DD-PBE0 on HSE06 geometries predicts that In on Hf's site next to Sn on Hf's site in monoclinic HfO2 (space group P21/c) (charge 0, spin 1/2, about C1 symmetry, nucleus: O with 3 Hf at 2.03 to 2.16 Å, 2.77 Å from the atom with the most spin) (remark: a lower, rearranged state exists) has an isotropic hyperfine interaction with the oxygen-17 nucleus of -7.91 MHz, an anisotropic part b of the ¹⁷O hyperfine interaction (A∥ = a_iso + 2b) of -9.52 MHz, a C_Q(¹⁷O) of -1.26 MHz and an integrated spin magnetization in the atom's Voronoi volume of 0.054 electrons. DFT-HSE06 predicts that N on O's site next to a vacancy of Al in theta-Al2O3 (space group C2/m) (charge +1, spin 1/2, on the Al site with 4 O at a mean 1.77 Å and the O site with 3 Al at a mean 1.83 Å, about C1 symmetry, nucleus: O with 1 N at 1.20 Å and 2 Al at 2.00 to 2.07 Å, 1.2 Å from the atom with the most spin) has an isotropic hyperfine interaction with the oxygen-17 nucleus of -8.37 MHz, an anisotropic part b of the ¹⁷O hyperfine interaction (A∥ = a_iso + 2b) of -32.9 MHz, an integrated spin magnetization in the atom's Voronoi volume of 0.165 electrons, a net s-electron spin within the atom's projector augmented-wave sphere of 0.001 electrons and a PAW-sphere p spin population of the atom of 0.115 electrons. DD-PBE0 on HSE06 geometries gives the Mg_{Ga}-Hf_{Ga} complex in β-gallium oxide (charge +1, spin 1/2, on the Ga site with 6 O at a mean 2.00 Å and the Ga site with 6 O at a mean 2.00 Å, about C1 symmetry, nucleus: O with 3 Ga at 1.84 to 1.96 Å, 3.03 Å from the atom with the most spin) an isotropic hyperfine interaction with the oxygen-17 nucleus of -4.13 MHz, an anisotropic part b of the ¹⁷O hyperfine interaction (A∥ = a_iso + 2b) of -3.94 MHz, a C_Q(¹⁷O) of 4.72 MHz and an integrated spin magnetization in the atom's Voronoi volume of 0.020 electrons. DD-PBE0 on HSE06 geometries gives the Zn_{Sn}-N_{O} complex in rutile tin dioxide (space group P4₂/mnm) (charge -2, spin 1/2, about C2v symmetry, nucleus: O with 3 Sn at 2.03 to 2.08 Å, 3.23 Å from the atom with the most spin, mean of 2 alike) an isotropic hyperfine interaction with the oxygen-17 nucleus of 2.65 MHz, an anisotropic part b of the ¹⁷O hyperfine interaction (A∥ = a_iso + 2b) of 0.29 MHz, a C_Q(¹⁷O) of 6.32 MHz and an integrated spin magnetization in the atom's Voronoi volume of -0.003 electrons. DD-PBE0 on HSE06 geometries predicts that the Ru_{Zr} defect in monoclinic zirconia (charge +2, spin 1, about C1 symmetry, nucleus: O with 1 Ru at 1.84 Å and 2 Zr at 2.29 to 2.30 Å, 1.84 Å from the atom with the most spin) (remark: the ground state is unsure) has an isotropic hyperfine interaction with the oxygen-17 nucleus of -9.59 MHz, an anisotropic part b of the ¹⁷O hyperfine interaction (A∥ = a_iso + 2b) of -12.3 MHz, a C_Q(¹⁷O) of -5.52 MHz and an integrated spin magnetization in the atom's Voronoi volume of 0.195 electrons. PBEsol on HSE06 geometries predicts that the N_{O}-Al_{Zr} complex in HZO (space group Pc) (polar orthorhombic phase, Hf and Zr in alternate (001) planes, charge +3, spin 1/2, on the O site with 1 Hf and 2 Zr at a mean 2.11 Å, about C1 symmetry, nucleus: O with 1 N at 1.32 Å, 1 Zr at 2.17 Å and 1 Hf at 2.51 Å, 1.32 Å from the atom with the most spin) has an isotropic hyperfine interaction with the oxygen-17 nucleus of -9.92 MHz, an anisotropic part b of the ¹⁷O hyperfine interaction (A∥ = a_iso + 2b) of -39.3 MHz, a C_Q(¹⁷O) of -10.7 MHz and an integrated spin magnetization in the atom's Voronoi volume of 0.231 electrons. PBEsol on HSE06 geometries predicts that Zn on Ga's site next to a vacancy of O in InGaZnO4 (space group P2/m) (Ga and Zn ordered in rows, charge 0, spin 1/2, on the O site with 2 Ga and 2 Zn at a mean 1.99 Å, about Cs symmetry, nucleus: O with 2 Ga at 1.87 to 1.95 Å and 2 Zn at 2.05 to 2.21 Å, 2.21 Å from the atom with the most spin, mean of 2 alike) (remark: this charge is never the stable one) has an isotropic hyperfine interaction with the oxygen-17 nucleus of -56.6 MHz, an anisotropic part b of the ¹⁷O hyperfine interaction (A∥ = a_iso + 2b) of -4.43 MHz and an integrated spin magnetization in the atom's Voronoi volume of 0.039 electrons. DFT-HSE06 gives the Au_{Ge} defect in rutile germanium dioxide (charge 0, spin 1/2, about C2h symmetry, nucleus: O with 2 Ge at 1.82 to 1.84 Å and 1 Au at 2.10 Å, 2.1 Å from the atom with the most spin, mean of 2 alike) an isotropic hyperfine interaction with the oxygen-17 nucleus of -105 MHz, an anisotropic part b of the ¹⁷O hyperfine interaction (A∥ = a_iso + 2b) of -34.3 MHz, a C_Q(¹⁷O) of 8.58 MHz, an EFG asymmetry parameter η of 0.27, an integrated spin magnetization in the atom's Voronoi volume of 0.198 electrons and a net s-electron spin within the atom's projector augmented-wave sphere of 0.013 electrons. r2SCAN on HSE06 geometries gives Ru on Ti's site in rutile TiO2 (space group P42/mnm) (charge +1, spin 3/2, about D2h symmetry, nucleus: O with 3 Ti at 1.95 to 1.96 Å, 4.09 Å from the atom with the most spin, mean of 8 alike) (remark: in a test radical the isotropic part was over 25% off the all-electron value) an isotropic hyperfine interaction with the oxygen-17 nucleus of -0.23 MHz and an anisotropic part b of the ¹⁷O hyperfine interaction (A∥ = a_iso + 2b) of -0.27 MHz. DFT-HSE06 gives the S_{O}-Ga_{Si} complex in α-quartz silica (charge 0, spin 1/2, about C1 symmetry, nucleus: O with 2 Si at 1.62 Å, 3.08 Å from the atom with the most spin) an isotropic hyperfine interaction with the oxygen-17 nucleus of -12.1 MHz, an anisotropic part b of the ¹⁷O hyperfine interaction (A∥ = a_iso + 2b) of -3.59 MHz, a C_Q(¹⁷O) of -5.38 MHz, an EFG asymmetry parameter η of 0.27, an integrated spin magnetization in the atom's Voronoi volume of 0.026 electrons and a net s-electron spin within the atom's projector augmented-wave sphere of 0.002 electrons. PBEsol on HSE06 geometries predicts that the Zn_{In}-Zn_{In} complex in c-indium oxide (charge -1, spin 1/2, on the In site with 6 O at a mean 2.18 Å and the In site with 6 O at a mean 2.19 Å, about C1 symmetry, nucleus: O with 1 Zn at 2.07 Å and 2 In at 2.25 Å, with the most spin) (remark: this charge is never the stable one) has an isotropic hyperfine interaction with the oxygen-17 nucleus of -21.2 MHz, an anisotropic part b of the ¹⁷O hyperfine interaction (A∥ = a_iso + 2b) of -72.7 MHz, a C_Q(¹⁷O) of -8.28 MHz and an integrated spin magnetization in the atom's Voronoi volume of 0.491 electrons. r2SCAN on HSE06 geometries predicts that the Si_{Hf}-F_{O} complex in hafnon (hafnium silicate) (charge +2, spin 1/2, about C1 symmetry, nucleus: O with 2 Si at 1.71 to 1.77 Å and 1 Hf at 2.56 Å, 2.64 Å from the atom with the most spin) (remark: in a test radical the isotropic part was over 25% off the all-electron value) has an isotropic hyperfine interaction with the oxygen-17 nucleus of -11.0 MHz and an anisotropic part b of the ¹⁷O hyperfine interaction (A∥ = a_iso + 2b) of -5.15 MHz. PBEsol on HSE06 geometries predicts that the Cr_{Ti} defect in tetragonal strontium titanate (space group I4/mcm) (charge 0, spin 1, about C1 symmetry, nucleus: O with 1 Ti at 1.90 Å, 1 Cr at 1.99 Å and 3 Sr at 2.68 to 2.77 Å, 1.99 Å from the atom with the most spin) (remark: some of the distortion may be the host's own) has an isotropic hyperfine interaction with the oxygen-17 nucleus of 1.75 MHz, an anisotropic part b of the ¹⁷O hyperfine interaction (A∥ = a_iso + 2b) of -1.57 MHz, a C_Q(¹⁷O) of -1.92 MHz and an integrated spin magnetization in the atom's Voronoi volume of 0.004 electrons. DD-PBE0 on HSE06 geometries predicts that the Hf_{Y}-Ge_{Y} complex in C-type yttrium oxide (charge -1, spin 1/2, on the Y site with 6 O at a mean 2.28 Å and the Y site with 6 O at a mean 2.28 Å, about C1 symmetry, nucleus: O with 1 Hf at 2.05 Å and 2 Y at 2.26 to 2.27 Å, 3.18 Å from the atom with the most spin) has an isotropic hyperfine interaction with the oxygen-17 nucleus of -11.8 MHz, an anisotropic part b of the ¹⁷O hyperfine interaction (A∥ = a_iso + 2b) of -2.58 MHz and an integrated spin magnetization in the atom's Voronoi volume of 0.025 electrons. r2SCAN on HSE06 geometries gives the Hᵢ-Y_{Zr} complex in zircon-type ZrSiO₄ (charge -1, spin 1/2, about C1 symmetry, nucleus: O with 1 Si at 1.61 Å and 2 Zr at 2.20 to 2.22 Å, 2.22 Å from the atom with the most spin) (remark: this charge is never the stable one; in a test radical the isotropic part was over 25% off the all-electron value) an isotropic hyperfine interaction with the oxygen-17 nucleus of 2.44 MHz and an anisotropic part b of the ¹⁷O hyperfine interaction (A∥ = a_iso + 2b) of -0.91 MHz. DD-PBE0 on HSE06 geometries gives the Sr_{La}-Al_{La} complex in hexagonal lanthanum oxide (charge 0, spin 1/2, about C1 symmetry, nucleus: O with 1 Al at 1.79 Å and 3 La at 2.49 to 3.24 Å, 2.74 Å from the atom with the most spin) (remark: a lower, rearranged state exists) an isotropic hyperfine interaction with the oxygen-17 nucleus of -17.4 MHz, an anisotropic part b of the ¹⁷O hyperfine interaction (A∥ = a_iso + 2b) of -19.8 MHz, a C_Q(¹⁷O) of 2.15 MHz and an integrated spin magnetization in the atom's Voronoi volume of 0.118 electrons.